tetragonal PdCu2In (P4/mmm, #123), neutral In vacancy, 32-atom supercell, referenced to the pure elements by rev-vdW-DF2 (remark: doubtful: it includes the strain energy of another functional's geometry) => formation energy 1.37 eV
rhombohedral WV3SeTe7 (R3m, #160), neutral vanadium vacancy (site 2 of 3), 36-atom supercell, referenced to the pure elements by HSE06 (remark: doubtful: it includes the strain energy of another functional's geometry) => formation energy 2.71 eV
monoclinic RbCrCl3 (C2/c, #15), neutral Cl vacancy (site 3 of 3), 40-atom supercell, referenced to the pure elements by GGA-PBEsol (remark: not the ground state) => formation energy 3.04 eV
HfPdCu (P4/nmm), neutral Cu vacancy, 24-atom cell, from the pure elements by GGA-PBEsol => formation energy 1.45 eV
monoclinic In5N2P3 (Cm, #8), neutral P vacancy (site 3 of 3), 30-atom supercell, referenced to the pure elements by GGA-PBEsol => formation energy 1.76 eV
tetragonal NiAu2Zn (P4/mmm, #123), neutral Ni on the Au site, 32-atom supercell, referenced to the pure elements by r2SCAN+rVV10 => formation energy 0.33 eV
HfTaNbC3 (P3m1), neutral Ta vacancy (site 1 of 2), 48-atom cell, from the pure elements by optPBE-vdW (remark: doubtful: it includes the strain energy of another functional's geometry) => formation energy 5.14 eV
rhombohedral Li4SrBi2 (R-3m, #166), neutral Li vacancy (6-fold site), 49-atom supercell, referenced to the pure elements by GGA-PBEsol => formation energy 1.23 eV
Mg3Cd3S2Se4 (P3m1), neutral Se interstitial, 36-atom cell, from the pure elements by GGA-PBEsol => formation energy 1.36 eV
tetragonal Y2Pt3PdGe4 (P-4m2, #115), neutral Ge vacancy (site 3 of 3), 30-atom supercell, referenced to the pure elements by HSE06 (remark: doubtful: it includes the strain energy of another functional's geometry) => formation energy 2.35 eV
monoclinic Ga3Al4N7 (C2/m, #12), neutral Al vacancy (site 1 of 2), 42-atom supercell, referenced to the pure elements by HSE06 (remark: doubtful: it includes the strain energy of another functional's geometry) => formation energy 8.86 eV
La2Pd5P2 (P4/mmm), neutral P interstitial, 36-atom cell, from the pure elements by SCAN+rVV10 (remark: doubtful: it includes the strain energy of another functional's geometry) => formation energy -0.19 eV